Sc4SbBi3 (P2/c, #13), (010) surface, 8.3 Å thick layer by r2SCAN+SOC → workfunction 4.0 eV